Calculated properties

[TASK on r2SCAN geometries] β-Ga2O3 (C2/m) with Ta on 2.5% of the Ga sites (9.5×10²⁰ cm⁻³), periodic array of neutral dopants, site beside 6 O, at the undoped r2SCAN lattice, site symmetry m, no spin-orbit coupling (remark: not checked against measurements): dopant-induced energy shift of the lowest level arising from conduction-band-edge splitting in the majority-spin channel = -0.468 eV, lowest majority-spin CBM sublevel spectral weight = 7 %, dopant-induced energy shift of the second-lowest level arising from conduction-band-edge splitting in the majority-spin channel = 0.013 eV, majority-spin spectral weight of the second-lowest split conduction-band-edge level = 92 %
[HSE06-D3(BJ)//r2SCAN+rVV10 with a CCSD(T) cluster correction] SiO2 (amorphous, OH coverage 4.1 nm⁻²), reaction O-H* + O-Al(OiPr)2* → (O)2Al(OiPr)* + iPrOH (later ligand exchange; following O-H* + Al(OiPr)3 → O-Al(OiPr)2* + iPrOH; the grafted Al is bonded to one O and one OH of the surface), 1.45 nm² cell (remark: r2SCAN+rVV10 missed its lab check on barriers; one patch of a glass that a learned potential made): reaction barrier = 0.19 eV, reverse barrier height measured from the adsorbed product state = 0.40 eV, overall barrier Eb (biggest climb from any state to a downstream state, up to and including desorption) = 1.89 eV
[HSE06 on r2SCAN geometries] amorphous Ga-Zn oxide (Ga:Zn = 5:1), Ga atom (bonded to 4 O; 2.66 Å from the defect) (the lower in coupling of 2 such) at an O vacancy with two H 2.7 and 4.2 Å away (charge +2; as one H on metal and a hydroxyl; the missing O was bonded to 3 Ga; the metals nearest to the vacant site are Ga at 2.0 Å, Ga at 2.1 Å, Ga at 2.4 Å, Ga at 2.8 Å and Ga at 3.4 Å) (remark: such values missed their lab check; a learned potential made the glass): ⁷¹Ga quadrupolar coupling constant C_Q = 20.3 MHz
[r²SCAN] Ag interstitial in a-Pd80Si20, relaxed from the largest voids, mean over sites (remark: not checked against measurements; a learned potential made the glass): solution energy with bulk silver as the reference state = 0.78 eV, saddle-point solution energy of the lowest-barrier hop vs. bulk Ag = 1.68 eV
[DD-PBE0 on HSE06 geometries] wurtzite GaN (P63mc), As on N's site next to Fe on Ga's site, charge 0, spin 5/2, about C3v symmetry: net unpaired spin on all arsenic atoms combined = 0.18 electrons, net unpaired spin on all iron atoms combined = 3.93 electrons, net unpaired spin on all gallium atoms combined = 0.18 electrons, net unpaired spin on all nitrogen atoms combined = 0.71 electrons
[rev-vdW-DF2] atomic Al adsorbed on Al/Co-terminated CoAl(110) precovered with 14.3 Al per nm², 0.91 nm² cell: d_min(Al_ads-Al_surf) = 2.68 Å
[r2SCAN on HSE06 geometries] BN (#216), substitutional Cr impurity at the B site, charge +1, spin 1, about Td symmetry, nucleus: B with 4 N at 1.56 to 1.57 Å, 3.62 Å from the atom with the most spin, mean of 6 alike (remark: in a test radical the isotropic part was over 25% off the all-electron value): isotropic ¹¹B hyperfine coupling constant = 0.22 MHz, axial part b of the boron-11 hyperfine tensor (where A∥ = a + 2b) = 0.58 MHz
[transition-state theory with Eckart tunneling on ωB97M-V//ωB97X-D3(BJ)] gas-phase [Co(tmeda)Cl2] + OH ⟶ [Co(CH3N(CH3)CH2CHN(CH3)CH3)Cl2] + H2O, tmeda: tetramethylethylenediamine (remark: not checked against measurements; spin-contaminated; part of the path wasn't followed, so the barrier may be higher; a far lower saddle may exist): log10 of the ratio of reaction rate to collision rate at 100 °C in the high-pressure limit = -4.7, log10 of the ratio of reaction rate to collision rate at 200 °C in the high-pressure limit = -4.5, log10 of the ratio of reaction rate to collision rate at 300 °C in the high-pressure limit = -4.4, log10 of the ratio of reaction rate to collision rate at 400 °C in the high-pressure limit = -4.2
[HSE] beta-Si3N4 (P63/m), Si on N's site next to Si on N's site, charge -1, spin 1/2, on the N site with 3 Si at a mean 1.73 Å and the N site with 3 Si at a mean 1.73 Å, about C1 symmetry, nucleus: Si with 4 N at 1.70 to 1.77 Å, 2.99 Å from the atom with the most spin (remark: this charge is never the stable one; the isotropic part lacks core polarization): smallest-magnitude principal value of the ²⁹Si hyperfine tensor = -45.5 MHz, ²⁹Si principal hyperfine coupling constant (intermediate in magnitude) = -45.6 MHz, ²⁹Si principal hyperfine coupling constant of largest magnitude = -53.9 MHz
[harmonic transition-state theory on r2SCAN+rVV10//rev-vdW-DF2] the reaction Al(CH2CHCH2)(C2H5)* → Al(CH2CHCH2)* + C2H5* on Al-terminated NiAl(100) (remark: the same calculation in rev-vdW-DF2 missed its lab check on barriers; the barrier may be far too high, as the path may not begin at the reactant's lowest pose): log10 of the forward rate constant in s⁻¹ at 200 °C = 1.3, log10 of the forward rate constant in s⁻¹ at 300 °C = 3.2, log10 of the forward rate constant in s⁻¹ at 400 °C = 4.5, log10 of the reverse rate constant in s⁻¹ at 300 °C, per site at unit coverages = 1.7
[r2SCAN+rVV10 on rescaled rev-vdW-DF2 geometries] O absorbed interstitially just beneath the RhAl(110) surface with Al/Rh termination, 1.3 O atoms/nm², most stable site up to 2.15 Å deep (remark: the same calculation in rev-vdW-DF2 missed its lab check on pure metals): energy of absorption of oxygen with respect to gaseous H2O minus H2 (negative when exothermic) = 2.87 eV, energy relative to adsorbed O = 3.55 eV
[harmonic transition-state theory on rev-vdW-DF2] conversion of adsorbed Rh(acac)3 into adsorbed Rh(CH3C(O)CHC(CH2)O)(acac)2 plus adsorbed H on Rh(211) covered beforehand with 5.6 Al per nm², 1.78 nm² cell, acac: acetylacetonate (remark: this method missed its lab check on clean surfaces' barriers; may be too fast, as any rise to the separated fragments isn't counted): log10 of the forward rate constant in s⁻¹ at 200 °C = 10.1, log10 of the forward rate constant in s⁻¹ at 300 °C = 10.6, log10 of the forward rate constant in s⁻¹ at 400 °C = 11.0, reactive sticking coefficient at 300 °C (log10) = 0.0
[r2SCAN+rVV10] lone CO molecule on free-standing graphene with a one-ring nanopore of six missing atoms, dissociated and chemisorbed (remark: one such state, which may not be the lowest; the spin state depends on the k-mesh): net spin moment = 2 μ_B, largest antiparallel local magnetic moment (magnitude, within the PAW sphere) = 0.53 μ_B, maximum atomic magnetic moment, absolute value integrated over the PAW sphere = 0.79 μ_B
[B2GP-PLYP-D3(BJ)//ωB97X-D3(BJ)] gaseous NbCl4(NEtMe), name: tetrachloro(ethylmethylamido)niobium (remark: not checked against measurements; the ion is at best metastable): first adiabatic ionization energy = 8.43 eV
[HISS] interstitial O near the interface of SiO2 on the polar faces of Al0.25Ga0.75N, 0.3 Å into the amorphous SiO2 from interface 2, the N face, (000-1), of Al0.25Ga0.75N against SiO2, bonded to 1 Ga + 1 O + 1 Si at charge +2, bonded to 1 Ga + 1 Si at charge -2 (remark: one site in one model; shallow levels aren't counted; the defect moves or rebonds away from this site; its depth differs with its charge): stable charge state q at EF = EV (Al0.25Ga0.75N) = 2 e, equilibrium charge state with EF at the conduction band edge of Al0.25Ga0.75N = -2 e
[rev-vdW-DF2] sublimation Ga2(C2H6NO)2(Et)4(s) → Ga2(C2H6NO)2(Et)4(g) (C2H6NO has SMILES NCC[O-]), molecular crystal, space group P21/c, 2 formula units per primitive cell, hypothetical packing copied from the Al analogue (remark: this method missed its lab check on differences between like compounds; probably too high, as the crystal has no thermal expansion or disorder): entropy of sublimation at 298 K and 1 bar = 253 J/(mol K)